indium vanadium nickel selenide In3VNi2Se6 in P-62m
functional: HSE
remark: doubtful: the cell and its end members may not have kept one structure
energy of mixing from InVSe2 and InNiSe2 in the P-6m2 structure: 41.76 meV/atom